Relaxed structures from a DFT study of an O vacancy near the interface of SiO2 on the polar faces of 4H-SiC (model 3)

They can include metastable forms and reference structures, such as a clean host or a free molecule. Learned potentials proposed many of the starting structures, and made any amorphous part.

A periodic cell (C182H16O123Si238, charge +1, net moment 1 μB), relaxed in HSE06:
559
Lattice="10.6704 11.089 0 -11.524 11.089 0 -0.2774 0.1456 26.3739" pbc="T T T"
C 4.12 4.508 0.61
C 3.269 7.501 0.606
C 3.67 15.576 0.622
C 2.843 18.56 0.577
C -0.97 3.017 0.74
C -5.599 9.635 0.683
C 5.504 9.663 0.692
C -3.504 11.872 0.682
C 7.607 11.89 0.668
C -6.501 12.615 0.707
C 4.593 12.617 0.725
C -1.401 14.098 0.743
C -4.392 14.856 0.677
C 6.688 14.855 0.687
C 0.034 0.056 0.751
C 1.953 2.185 0.754
C 1.153 5.224 0.758
C -1.806 5.968 0.787
C -4.795 6.703 0.778
C 6.31 6.719 0.77
C 0.331 8.173 0.808
C -2.587 8.973 0.818
C 8.509 8.977 0.83
C -8.691 10.41 0.831
C 2.401 10.416 0.844
C -0.398 11.143 0.761
C 1.523 13.271 0.77
C 0.716 16.307 0.76
C -2.234 17.056 0.806
C -0.099 19.259 0.8
Si -7.814 13.847 1.238
Si -1.327 1.269 1.283
Si 0.725 3.501 1.349
Si -2.259 4.243 1.323
Si 2.863 5.75 1.276
Si -6.096 7.932 1.307
Si 5.01 7.953 1.308
Si -6.916 10.882 1.283
Si 4.178 10.89 1.301
Si -1.762 12.35 1.284
Si -4.793 13.117 1.314
Si 6.304 13.118 1.322
Si 3.278 13.837 1.262
Si -2.68 15.331 1.329
Si -5.677 16.077 1.307
Si 5.403 16.068 1.318
Si 2.427 16.825 1.276
Si -0.11 6.455 1.376
Si -3.076 7.199 1.354
Si 2.022 8.665 1.392
Si -0.873 9.444 1.419
Si -3.928 10.174 1.368
Si 7.176 10.192 1.367
Si 0.292 14.584 1.353
Si -0.538 17.544 1.379
Si -3.498 18.295 1.365
Si 1.601 19.743 1.367
Si -1.297 20.536 1.415
Si -9.901 11.633 1.624
Si 1.189 11.633 1.636
C 0.748 3.497 3.241
C -2.244 4.234 3.22
C 2.886 5.731 3.187
C -3.081 7.21 3.239
C -6.091 7.935 3.204
C 5.011 7.944 3.206
C -3.932 10.155 3.241
C 7.169 10.164 3.244
C -6.929 10.884 3.199
C 4.166 10.886 3.213
C -1.798 12.36 3.208
C 9.304 12.364 3.208
C -4.798 13.109 3.204
C 6.302 13.108 3.211
C 3.294 13.846 3.184
C -7.802 13.851 3.169
C 0.318 14.584 3.243
C -2.671 15.322 3.223
C -5.665 16.069 3.199
C 5.427 16.063 3.207
C 2.455 16.816 3.187
C -3.508 18.303 3.245
C -0.099 6.455 3.26
C 2.039 8.665 3.276
C -0.921 9.422 3.295
C -0.526 17.546 3.261
C 1.615 19.751 3.258
C -1.345 20.515 3.292
C -9.908 11.631 3.416
C 1.186 11.628 3.425
Si 2.46 4.001 3.834
Si -3.522 5.469 3.843
Si 4.585 6.216 3.835
Si -4.375 8.426 3.849
Si -5.223 11.382 3.845
Si -3.086 13.594 3.84
Si 8.014 13.596 3.843
Si -6.087 14.344 3.82
Si 5.01 14.339 3.831
Si 2.031 15.087 3.837
Si -3.948 16.561 3.842
Si 4.155 17.3 3.838
Si 0.313 1.791 3.912
Si -0.533 4.733 3.867
Si 1.61 6.942 3.878
Si -1.371 7.691 3.886
Si 6.724 8.434 3.853
Si -7.354 9.165 3.86
Si 3.743 9.167 3.871
Si -2.219 10.647 3.876
Si 8.882 10.652 3.878
Si 5.876 11.384 3.854
Si -8.177 12.136 3.885
Si 2.916 12.133 3.898
Si -0.118 12.878 3.913
Si -0.96 15.822 3.865
Si 1.184 18.03 3.872
Si -1.797 18.784 3.884
Si 0.345 20.972 3.945
Si 0.766 9.883 3.955
C 2.467 3.996 5.741
C -3.512 5.467 5.742
C 4.591 6.213 5.735
C -4.37 8.42 5.744
C 6.727 8.428 5.749
C -5.217 11.377 5.74
C 5.88 11.379 5.749
C -3.083 13.595 5.738
C 8.018 13.596 5.745
C -6.078 14.34 5.722
C 5.024 14.337 5.731
C 2.041 15.083 5.739
C -3.942 16.559 5.737
C 4.166 17.298 5.734
C 0.327 1.783 5.794
C -0.519 4.733 5.764
C 1.616 6.946 5.772
C -1.371 7.688 5.778
C -7.351 9.167 5.756
C 3.745 9.169 5.765
C 0.765 9.896 5.827
C -2.224 10.64 5.768
C 8.875 10.646 5.772
C -8.189 12.129 5.774
C 2.907 12.128 5.782
C -0.103 12.87 5.792
C -0.947 15.823 5.757
C 1.191 18.035 5.764
C -1.798 18.781 5.774
C 0.342 20.985 5.821
Si -4.795 13.104 6.347
Si -5.653 16.067 6.348
Si 0.764 3.508 6.392
Si -2.225 4.236 6.366
Si 2.893 5.716 6.381
Si -0.087 6.458 6.396
Si -3.082 7.193 6.37
Si -6.075 7.929 6.369
Si 5.021 7.933 6.374
Si 2.047 8.665 6.414
Si -0.948 9.408 6.415
Si -3.935 10.141 6.369
Si 7.164 10.148 6.377
Si -6.918 10.887 6.379
Si 4.178 10.889 6.389
Si -9.905 11.637 6.406
Si 1.189 11.636 6.409
Si -1.806 12.366 6.383
Si 9.294 12.37 6.39
Si 6.307 13.104 6.36
Si -7.776 13.857 6.37
Si 3.322 13.856 6.374
Si 0.337 14.596 6.385
Si -2.655 15.325 6.355
Si 5.447 16.065 6.353
Si 2.467 16.802 6.374
Si -0.516 17.547 6.385
Si -3.51 18.284 6.365
Si 1.623 19.751 6.406
Si -1.373 20.5 6.412
C -4.794 13.098 8.232
C 6.313 13.097 8.249
C -2.642 15.327 8.236
C -5.652 16.066 8.236
C 5.45 16.064 8.241
C -3.501 18.283 8.248
C -1.365 1.275 8.272
C 0.773 3.503 8.289
C -2.21 4.236 8.254
C 2.891 5.716 8.277
C -0.076 6.464 8.292
C -3.07 7.193 8.255
C -6.074 7.924 8.258
C 5.022 7.928 8.263
C 2.046 8.668 8.303
C -0.941 9.411 8.306
C -3.929 10.13 8.258
C 7.171 10.14 8.269
C -6.922 10.883 8.263
C 4.176 10.885 8.273
C -9.907 11.635 8.306
C 1.19 11.635 8.302
C -1.797 12.359 8.259
C -7.781 13.852 8.256
C 3.321 13.851 8.256
C 0.347 14.593 8.274
C 2.468 16.802 8.263
C -0.506 17.554 8.274
C 1.622 19.753 8.295
C -1.368 20.502 8.305
Si -3.927 3.744 8.843
Si -4.357 14.833 8.829
Si -0.934 2.992 8.893
Si 4.165 4.48 8.888
Si 1.191 5.224 8.928
Si -1.785 5.97 8.886
Si -4.775 6.703 8.866
Si 3.319 7.434 8.921
Si 0.343 8.189 8.949
Si -2.641 8.906 8.919
Si -5.639 9.647 8.88
Si 5.459 9.652 8.887
Si -8.624 10.39 8.908
Si 2.47 10.395 8.919
Si -0.523 11.138 8.93
Si 10.574 11.139 8.933
Si -3.504 11.861 8.857
Si 7.606 11.866 8.883
Si -6.508 12.616 8.868
Si 4.594 12.617 8.879
Si -9.471 13.364 8.925
Si 1.628 13.363 8.919
Si -1.365 14.082 8.869
Si 3.74 15.568 8.887
Si 0.766 16.318 8.905
Si -2.214 17.058 8.872
Si -5.205 17.792 8.863
Si 2.896 18.514 8.911
Si -0.085 19.273 8.933
Si -3.073 19.993 8.912
C -3.916 3.746 10.708
C -4.763 6.705 10.744
C -3.506 11.848 10.729
C -1.36 14.07 10.747
C -4.35 14.834 10.693
C -5.195 17.793 10.74
C -0.925 2.98 10.79
C 1.188 5.217 10.844
C -1.763 5.971 10.772
C 3.314 7.431 10.829
C -2.626 8.894 10.833
C -5.639 9.639 10.767
C 5.464 9.647 10.773
C -8.622 10.389 10.804
C 2.472 10.399 10.815
C -0.525 11.145 10.841
C 7.619 11.856 10.775
C -6.517 12.612 10.755
C 4.594 12.616 10.765
C -9.464 13.364 10.848
C 1.638 13.368 10.826
C -7.366 15.568 10.783
C 3.736 15.567 10.779
C 0.764 16.319 10.802
C -2.194 17.061 10.756
C 2.893 18.503 10.816
C -3.062 19.978 10.82
C 0.353 8.201 10.87
C -11.622 11.142 10.853
C -0.077 19.285 10.85
Si -2.203 4.239 11.321
Si -5.209 4.978 11.304
Si -4.785 13.101 11.272
Si 6.321 13.105 11.296
Si -2.629 15.324 11.296
Si -5.635 16.065 11.298
Si -3.059 7.15 11.433
Si -6.058 7.907 11.381
Si 5.041 7.915 11.383
Si -3.926 10.129 11.379
Si 7.177 10.128 11.39
Si -6.908 10.879 11.383
Si 4.189 10.884 11.392
Si -9.896 11.626 11.419
Si 1.195 11.642 11.436
Si -1.842 12.373 11.42
Si 0.328 14.595 11.402
Si -0.5 17.553 11.446
Si -3.491 18.232 11.424
Si -1.381 1.289 11.477
Si 0.756 3.488 11.454
Si 2.892 5.705 11.466
Si -0.073 6.472 11.465
Si -9.025 8.669 11.458
Si 2.066 8.692 11.494
Si -0.933 9.432 11.513
Si -7.742 13.858 11.467
Si 3.353 13.859 11.468
Si 2.459 16.777 11.463
Si -1.376 20.502 11.484
C -2.167 4.247 13.143
C -5.224 4.985 13.12
C -4.791 13.08 13.081
C 6.33 13.081 13.108
C -2.6 15.337 13.117
C -5.654 16.072 13.114
C -6.053 7.874 13.257
C 5.051 7.887 13.255
C -3.938 10.105 13.254
C 7.171 10.109 13.265
C -6.884 10.872 13.274
C 4.213 10.88 13.275
C -9.876 11.623 13.309
C 1.198 11.678 13.318
C -1.897 12.388 13.346
C 0.301 14.602 13.28
C 0.74 3.483 13.41
C 2.89 5.7 13.41
C -0.043 6.485 13.377
C -3.052 7.102 13.358
C -8.988 8.684 13.382
C 2.1 8.723 13.435
C 3.393 13.866 13.447
C 2.452 16.753 13.419
C -0.474 17.565 13.362
C -3.487 18.183 13.351
C -1.379 20.519 13.424
C -1.4 1.309 13.526
C -0.926 9.46 13.475
C -7.709 13.864 13.465
Si 4.658 6.151 13.847
Si -4.339 8.348 13.829
Si 6.762 8.347 13.836
Si -5.174 11.417 13.762
Si 5.92 11.415 13.77
Si -0.171 12.884 13.832
Si -3.221 13.739 13.843
Si 0.376 1.728 13.931
Si -2.795 2.667 13.906
Si -0.579 4.777 13.906
Si -3.546 5.268 13.875
Si -10.302 9.895 13.942
Si -8.127 12.093 13.905
Si 2.953 12.11 13.915
Si -5.845 14.387 13.882
Si 5.243 14.389 13.886
Si -0.993 15.84 13.871
Si -3.969 16.345 13.863
Si 4.213 17.222 13.855
Si 2.455 3.971 14.02
Si 1.659 7.003 14.035
Si -1.367 7.686 14.009
Si -7.224 9.147 13.955
Si 3.878 9.161 13.963
Si 8.799 10.632 14.03
Si -2.304 10.662 13.993
Si 1.98 14.996 14.03
Si 1.235 18.061 14.016
Si -1.8 18.747 13.988
Si 0.823 9.998 14.066
C -3.926 3.747 15.11
C -4.338 14.815 15.088
O -5.074 11.648 15.377
O 6.047 11.622 15.383
O -0.323 12.968 15.442
O -0.938 4.932 15.516
O 4.844 5.957 15.46
H -1.385 7.663 15.49
O -4.37 8.252 15.452
O 6.733 8.257 15.459
O -8.178 11.877 15.547
O 3.01 11.93 15.536
O -1.297 15.925 15.498
O 4.393 17.03 15.47
H -1.809 18.748 15.47
O -6.859 9.136 15.592
O 4.253 9.13 15.593
O -10.193 10.054 15.598
O -2.635 10.694 15.625
O 2.152 3.873 15.677
O 1.72 7.174 15.68
O 1.023 10.254 15.709
O 8.484 10.646 15.665
O 1.639 14.733 15.661
O 1.338 18.285 15.651
O 0.911 1.515 15.836
H -3.942 3.757 16.194
H -4.331 14.814 16.173
Si -9.48 11.308 16.298
Si -3.981 11.116 16.443
Si -5.521 8.742 16.473
Si 5.579 8.741 16.486
Si 7.123 11.091 16.459
Si 0.598 13.75 16.506
Si 1.978 11.269 16.589
Si 1.355 2.921 16.732
Si -0.615 4.919 17.092
Si 4.718 6.065 17.056
Si -1.009 15.981 17.086
Si 4.264 17.151 17.066
Si 1.846 6.761 17.239
Si 1.401 17.898 17.223
O -0.084 3.384 17.325
O 6.319 9.942 17.284
O -4.786 9.955 17.259
O 1.288 12.552 17.322
O -3.623 12.312 17.449
O 7.467 12.311 17.439
O 0.655 5.759 17.541
O 3.192 5.94 17.506
O -5.851 7.532 17.485
O 5.261 7.528 17.499
O -0.409 14.536 17.495
O 0.149 16.984 17.498
O 2.735 17.062 17.526
O 2.723 10.547 17.81
O -9.122 11.069 17.829
O -6.045 15.932 17.756
O 5.042 15.938 17.768
O -1.766 5.542 18.036
O -2.225 16.571 17.982
O 1.762 7.867 18.406
O 1.298 19.037 18.378
Si -3.953 12.79 18.936
Si 7.166 12.774 18.938
O -4.538 14.291 18.994
O 6.626 14.298 19
Si -5.863 15.196 19.178
Si 5.301 15.216 19.189
O -0.613 7.696 19.436
Si 2.591 10.559 19.423
Si -8.796 10.691 19.401
Si -1.97 17.344 19.412
O -1.11 18.735 19.385
Si -1.535 6.35 19.459
O -5.054 11.822 19.63
O -7.145 14.282 19.575
O 4.059 14.286 19.637
Si 0.89 8.258 19.727
O -7.445 9.785 19.684
O 6.077 11.812 19.662
O 8.574 12.637 19.725
Si 0.373 19.318 19.706
O 1.164 9.862 19.832
O -2.577 12.729 19.782
O -3.003 6.821 19.919
O 3.842 9.641 19.907
O -10.098 9.843 19.891
O -3.428 17.73 19.963
O -8.653 12.133 20.129
O 2.652 12.053 20.058
O -5.122 5.288 20.281
O -5.639 16.315 20.314
O -1.175 16.258 20.325
O -0.804 5.264 20.421
O -5.379 7.948 20.359
O 5.847 7.867 20.556
Si -4.416 6.683 20.694
Si -6.499 9.041 20.825
Si 3.425 13.296 20.763
Si -7.776 13.354 20.758
Si -4.807 17.617 20.784
Si 4.774 8.975 21.048
O 0.804 18.673 21.139
O 1.343 7.671 21.178
Si -5.333 11.75 21.233
Si 5.857 11.731 21.278
Si 8.675 12.69 21.332
Si -2.54 12.81 21.391
O -5.692 10.22 21.6
O -6.571 12.709 21.618
O -1.45 3.039 21.732
O 5.606 10.199 21.724
O 4.605 12.662 21.675
O 2.494 14.169 21.743
O -8.674 14.252 21.743
Si -0.792 4.489 21.839
O -7.459 8.246 21.84
O -2.175 14.309 21.833
Si -1.208 15.6 21.798
O -4.001 12.336 21.945
O 7.193 12.372 21.931
O 9.661 11.581 21.951
O -1.46 11.795 22.018
O 2.822 5.793 22.114
O 3.781 8.239 22.073
O 2.34 16.816 22.057
Si 1.971 18.387 22.235
O -4.069 6.561 22.276
Si 2.456 7.359 22.318
O -4.442 17.387 22.347
O 0.242 15.24 22.378
O 0.666 4.36 22.494
Si 2.273 4.37 22.645
Si 1.838 15.37 22.595
O -1.736 5.312 22.82
O -1.879 16.696 22.76
O -2.367 9.691 23.285
O -2.692 20.601 23.29
Si -3.02 6.048 23.39
Si 9.504 10.977 23.435
Si -3.297 17.024 23.418
Si -1.623 11.116 23.466
O 1.619 18.679 23.824
O 2.005 7.659 23.88
O -11.227 11.063 24.114
O -0.15 11.086 24.127
O 2.708 4.25 24.213
O -2.385 7.295 24.183
O 2.208 15.302 24.186
Si -3.005 8.74 24.424
O 8.548 11.815 24.417
O -3.694 15.858 24.436
O -3.012 18.283 24.363
O -3.701 5.142 24.513
O 6.442 8.74 24.511
O -2.529 11.978 24.479
Si -3.475 19.796 24.451
O -4.603 8.575 24.574
O -6.232 15.315 24.609
O -7.094 9.042 24.664
O 3.945 9.165 24.716
O -5.119 11.039 24.665
O 5.881 11.221 24.709
O -4.543 13.461 24.695
O 6.895 13.622 24.666
O 4.73 14.997 24.675
O 4.064 6.459 24.778
O 3.658 17.425 24.757
Si -7.908 7.679 25.029
Si 3.917 4.876 25.119
Si 3.158 7.782 25.072
Si 3.437 15.849 25.118
Si -5.693 9.624 25.207
Si 5.363 9.755 25.208
Si -3.97 12.066 25.207
Si 7.165 12.126 25.184
Si -4.78 14.95 25.195
Si 6.255 14.978 25.212
Si -10.705 11.493 25.57
Si 0.387 11.496 25.584
O 1.361 1.974 25.728
O 0.94 13.06 25.743
O -2.51 9.387 25.811
O 8.572 9.366 25.819
O -9.356 10.561 25.797
O 1.727 10.554 25.811
H -1.21 3.183 26.017
H 0.823 5.359 26.035
H 6.053 6.873 26.049
H -6.768 12.744 25.983
H 4.314 12.747 26.002
H -1.641 14.269 26.02
H 0.385 16.443 26.036
H -2.052 6.136 26.07
H -5.049 6.838 26.059
H 0.056 8.333 26.086
H -2.482 17.221 26.091
H -0.383 19.415 26.078
